Simulation summary

dissociation of adsorbed CH₃CHCH into adsorbed CH₃CCH and H on Ir(111) by rev-vdW-DF2 (remark: not checked against measurements) → reaction energy E_rxn, non-interacting separate adsorbates -0.45 eV
dissociation of adsorbed CH₃CH₂CH₃ into adsorbed CH₃CH₂CH₂ and H on Mo(321) by r2SCAN+rVV10//rev-vdW-DF2 (remark: not checked against measurements) → reaction energy E_rxn, non-interacting separate adsorbates -0.97 eV
dissociation of adsorbed RuH(PF₃) into adsorbed Ru(PF₃) and H on Ru(0001) by r2SCAN+rVV10//rev-vdW-DF2 (remark: this method puts whole depositions too far uphill; a bond is so stretched that an adsorbate may be little more than its pieces; a ligand is bound by another atom than usual) → reaction energy E_rxn, non-interacting separate adsorbates -0.18 eV
amorphous SiO2, reaction Si-O + HCl → Si-Cl + H-O of one molecule with one Si-O bond, at one 1.62 Å bond picked as typical, with the attacked Si bonded to 4 O, and the leaving O to 2 Si at an angle of 140° to the bond by r2SCAN on r2SCAN+rVV10 geometries (remark: the same calculation in r2SCAN+rVV10 missed its lab check on reaction energies; a learned potential made the glass; the attacked bond doesn't fully break) → ΔEr with respect to the isolated gas molecule and the empty glass host (exothermic if < 0) 1.44 eV
reaction Zn(C2H5)(hfac)* → Zn(hfac)* + C2H5* on Rh(111), hfac: hexafluoroacetylacetonate by r2SCAN+rVV10//rev-vdW-DF2 (remark: this method puts whole depositions too far uphill; the slab's lower magnetic state isn't used) → reaction energy E_rxn, non-interacting separate adsorbates -0.11 eV